Computed values

r²SCAN with HSE06 band edges gives a N(In) center in Mg2InPN4 (space group Pmn21) a ZPL (h⁺ capture at q = -1) of 2.18 eV, a reorganisation energy λ for hole capture by a centre of charge -1 of 1.15 eV, an average phonon energy ⟨ħω⟩ for hole trapping at a defect of charge -1 of 62 meV, a Huang–Rhys factor S (lower bound, hole capture, q = -1) of 18.6, a classical barrier for nonradiative hole capture in charge state -1 of 0.23 eV and a peak photon energy emitted if hole capture by the -1 charge state is radiative of 1.03 eV.

r²SCAN gives the (100) surface of Pd5HgSe (space group P4/mmm) (ending in Pd3Se over Pd2Hg) an electron work function of 4.87 eV.

r²SCAN with HSE06 band edges gives a Co(Ca) center in β-Ca3N2 a FWHM at 300 K of the luminescence from hole capture by a centre of charge 0 of 0.42 eV.

HSE06 predicts that a (10-11)-oriented Ga2Al4O9 surface (space group P-3c1) (terminated by 3 O over GaAl2, from the bulk band edges) has a conduction band minimum below the vacuum level of 2.65 eV.

r²SCAN+rVV10 predicts that Mg2In2Se4S (space group P-3m1) has a layer exfoliation energy of 16.0 meV/Å², an energy of exfoliation of 24 meV/atom, a monolayer ionization energy of 5.57 eV, an electron affinity of the monolayer of 4.00 eV and a layer thickness between outermost atomic planes of 13.16 Å.

r²SCAN+rVV10 predicts that a random substitutional alloy of Pb0.743Sn0.257Te (space group Fm-3m) has a cell volume per atom of 33.6 Å³ per atom.

RPA+ on r²SCAN's orbitals gives Cl migration by the interstitial mechanism in CdTe (zinc-blende, charge -1) (remark: this method missed its lab check) a 3D migration barrier of 0.83 eV.

HSE06 predicts that a (101)-oriented Ba2Sc2(B2O5)(BO3)2 surface (space group C2/c) (terminated by a half layer of ScO2 over BO, from the bulk band edges) has a conduction band minimum below the vacuum level of 1.62 eV.

r²SCAN predicts that a (010)-oriented YNiGaGe2 surface (space group Cmmm) (terminated by GaGe over Ni) has an electron work function of 4.61 eV.

r²SCAN gives a random substitutional alloy of Zr0.625Ru0.375O2 (space group Pbcn) an enthalpy of formation of -2.66 eV per atom.

r²SCAN with HSE06 band edges gives a Si(i) center in sinoite (Si2ON2) a FWHM at 300 K of the luminescence from hole capture by a centre of charge 0 of 0.79 eV.

r²SCAN gives palladium hopping between interstitial positions in rhombohedral LiTaO3 (space group R3c) (2+ charge state, unpaired electrons: 2) (remark: If the spin changes on the way, to 0 unpaired electrons, the barrier in r2SCAN could be as low as 1.75 eV; If the spin changes on the way, to 0 unpaired electrons, the barrier in HSE06 could be as low as 1.71 eV) a 3D migration barrier of 2.25 eV.